Simulation summary

* Bi2TeO6 (No. 64): hybrid DFT (HSE06) calculated band gap 2.84 eV
* VPd6Ag (Fm-3m), (110) surface: DFT (r2SCAN) surface energy 1.61 J/m²
* SrHoCuFeO5(103) slab (No. 99): r2SCAN+U (remark: may be polar) surface energy 1.16 J/m²
* AlSbF8 (No. 15): DFT (r2SCAN) shear modulus 12 GPa, Young's modulus 33 GPa
* ZrSnGe (No. 63): DFT (r2SCAN) density 6.95 g/cm³, energy above competing phases 91 meV/atom
* SnSe3 (C2): r2SCAN+rVV10 formation energy -0.32 eV per atom
* Mg2MnSnO6 (No. 163): r2SCAN+U+rVV10 net magnetic moment 0.00 μB per atom
* BaPd4Sn12 (No. 204): r2SCAN+DMFT at 600 K with a fixed double counting magnetic ions' share of the states at the poorer edge of the gap by DMFT, taken as 0 if there is no gap or a wide band sets it 0.00 %
* Cr2MnAs2 (No. 129): r2SCAN+rVV10 density 6.39 g/cm³, cohesive energy 3.70 eV/atom, states at Fermi level 0.527 per eV per atom
* NaSbO3 (Fd-3m): DFT (r2SCAN) formation energy -1.75 eV per atom
* Pd3InSi4 (No. 191): DFT (r2SCAN) density 5.60 g/cm³, energy above competing phases 314 meV/atom, cohesive energy 4.28 eV/atom, states at Fermi level 0.24 per eV per atom
* Cs4MnFe3O8 (No. 5): hybrid DFT (HSE06) formation energy -1.71 eV per atom